With ωB97X-D3(BJ), we obtain for the reactant complex of the gas-phase ligand exchange Ti(N(CH3)2)2Cl2 + Al(CH3)3 → Ti(N(CH3)2)(CH3)Cl2 + Al(N(CH3)2)(CH3)2 (singlet) an entropy at 298 K and 1 bar relative to the separated reactants of -222.3 J/(mol K), a Ti-Al distance (additional bond between the two reactants) of 2.86 Å, a Ti-Al Mayer bond order (additional bond between the two reactants) of 0.14 and a total Hirshfeld charge on the first reactant's atoms of 0.11 e.
Calculations on the product complex of the gas-phase abstraction Ni(tmeda)Cl2 + NH2 → Ni(CH3N(CH3)CH2CHN(CH3)CH3)Cl2 + NH3 (doublet; tmeda: tetramethylethylenediamine) with ωB97X-D3(BJ) (remark: spin-contaminated) yield an entropy at 298 K and 1 bar relative to the separated reactants of -127.9 J/(mol K), a Ni-N distance (additional bond between the two reactants) of 2.11 Å, a Ni-N Mayer bond order (additional bond between the two reactants) of 0.40, a total Hirshfeld charge on the first reactant's atoms of -0.07 e and a net spin population on the first reactant's atoms of 0.95.